intermetallic Ta5Pd2 (space group #139) (+2.4% biaxial strain in the (001) plane) was studied in PBEsol, where its near-Fermi-level density of states (DOS, window half-width ≈ 0.2 eV) equals 0.889 states/eV per atom, its E_strain equals 16.30 meV per atom and its average in-plane stress (tensile positive) equals 5.877 GPa.
Within PBEsol+D3, intermetallic CaMg2Ag2 (space group #139) (+2% biaxial strain in the (100) plane) is found to have a near-Fermi-level density of states (DOS, window half-width ≈ 0.2 eV) of 0.498 states/eV per atom.
Nb5Ag (space group Cmmm) (+3% uniaxial strain along [100]) was studied in r²SCAN+D3(BJ), where its near-Fermi-level density of states (DOS, window half-width ≈ 0.2 eV) equals 0.894 states/eV per atom, its E_strain equals 6.878 meV per atom and its uniaxial stress (tension positive) equals 3.673 GPa.
TiCuIn (space group P63/mmc) was studied in SCAN+rVV10, where its near-Fermi-level density of states (DOS, window half-width ≈ 0.2 eV) equals 0.803 states/eV per atom.
Within PBEsol+SOC, Cd2SSe (space group I41/amd) (+1.5% biaxial strain in the (001) plane) is found to have a near-Fermi-level density of states (DOS, window half-width ≈ 0.2 eV) of 0.241 states/eV per atom.
molybdenum selenide (Mo4Se3) (space group #166) (on the lattice of Bi4Se3) was studied in r2SCAN, where its near-Fermi-level density of states (DOS, window half-width ≈ 0.2 eV) equals 0.371 states/eV per atom, its spin polarisation near the Fermi level equals 56.07 % and its largest local spin magnetic moment μ_spin equals 2.709 μB.
ZrSi2CGe2 (space group #44) (-3% biaxial strain in the (100) plane) was studied in PBEsol, where its near-Fermi-level density of states (DOS, window half-width ≈ 0.2 eV) equals 0.335 states/eV per atom and its average in-plane stress (tensile positive) equals -5.409 GPa.
Within PBEsol, intermetallic HfPt2Au (space group #139) (+0.5% biaxial strain in the (001) plane) is found to have a near-Fermi-level density of states (DOS, window half-width ≈ 0.2 eV) of 0.287 states/eV per atom, an avg. Fermi velocity v_F of 6.842 10⁵ m/s, an E_strain of 0.677 meV per atom and an average in-plane stress (tensile positive) of 1.398 GPa.